| Compound | Symmetry | System | Theory | Remark | Formation energy [eV] |
|---|---|---|---|---|---|
| Mn2Fe3Ni5 | P2/m | V_Mn (q = 0), 30-atom cell, from the pure elements | MACE-MPA-0 (machine-learned potential) | - | 1.30 |
| AgCuAl6 | Fm-3m | Al_Cu (q = 0), 32-atom cell, from the pure elements | MACE-MPA-0 (machine-learned potential) | - | 0.05 |
| La2Ir4Sn3Ge | P-4m2 | neutral H interstitial, 30-atom cell, from the pure elements | r²SCAN+SOC | doubtful: it includes the strain energy of another functional's geometry | -0.08 |
| NaPoSe2 | I4_1/amd | V_Na (q = 0), 32-atom cell, from the pure elements | PET-MAD-S 1.6 (machine-learned potential) | - | 2.49 |